Simulation summary

Q: What does optB88-vdW//rev-vdW-DF2 give for the dissociation of adsorbed CH$_{3}$C(C)C(C)CH$_{2}$ into adsorbed CH$_{2}$C(C)C(C)CH$_{2}$ and H on O-precovered Ru(0001) (3.9 O atoms per nm²) (1.02 nm² cell) (remark: not checked against measurements; the layer rearranges into a higher form than its reference, and a lower one may exist)?
A: The reaction energy relative to isolated adsorbed species, without coadsorbate interactions is 0.36 eV.

Q: What does optB88-vdW//rev-vdW-DF2 give for the reaction PhEt* + O* → cyclo[C(CHCH3)CHCHCHCHCH]* + OH* on Mo(321) (PhEt: ethylbenzene) (remark: not checked against measurements)?
A: The reaction energy relative to isolated adsorbed species, without coadsorbate interactions is -0.15 eV.